Simulation summary

[r2SCAN+rVV10] C7H3BaNO4 in C2/c: V/N = 11.3 Å³/atom
[r2SCAN+rVV10] Ba2Bi3 in P4/mbm: reflectance at a wavelength of 450 nm = 43 %, reflectance at a wavelength of 550 nm = 42 %, reflectance at a wavelength of 633 nm = 51 %, reflectance at a wavelength of 650 nm = 52 %
[DFT-HSE06] KNaUBr6 in P-31c: theoretical E_gap = 3.16 eV
[DFT-r2SCAN] Sc2TiPt3 in Immm: orbital-resolved DOS at EF for Sc 3d (eV⁻¹ per Sc atom) = 0.49, orbital-resolved DOS at EF for Ti 3d (eV⁻¹ per Ti atom) = 0.57, orbital-resolved DOS at EF for Pt 5d (eV⁻¹ per Pt atom) = 0.10